Simulation summary

r2SCAN+DMFT at 600 K with J = 0.7 eV and a fixed double counting predicts that Heusler Co2FeGa (j: 0.7, double counting: fixed, bands: r2scan, kelvin: 600) has a resistivity's change with a tenth of the assumed scattering rate of 8 %, a paramagnet's power factor at 600 K by DMFT of 2.9 μW/(cm K²) and a paramagnet's electronic thermal conductivity at 600 K by DMFT of 9.4 W/(m K).